DFT results

Q: What does r²SCAN on HSE06 geometries give for B incorporated on the C sublattice neighboring O incorporated on the C sublattice in 4H-silicon carbide (4H polytype, charge 0, spin 1/2, on the hexagonal site of C and the quasi-cubic site of C, about Cs symmetry, nucleus: C with 4 Si at 1.87 to 1.89 Å, 4.62 Å from the atom with the most spin) (remark: in a test radical the isotropic part was over 25% off the all-electron value)?
A: The A_iso(¹³C) is 17.9 MHz and the dipolar part of the ¹³C hyperfine interaction, (A∥ − A_iso)/2 is 1.76 MHz.

Q: What does HSE06 give for a substitutional O dopant in diamond (carbon) (charge -1, spin 1/2, about Cs symmetry, nucleus: C with 4 C at 1.53 to 1.55 Å, 2.34 Å from the atom with the most spin)?
A: The A_iso(¹³C) is 21.1 MHz, the dipolar part of the ¹³C hyperfine interaction, (A∥ − A_iso)/2 is 2.43 MHz, the Voronoi spin population of the atom is 0.020 electrons, the site-projected net spin of s character (PAW sphere) is 0.003 electrons and the local p-channel spin population (PAW-sphere projection) is 0.010 electrons.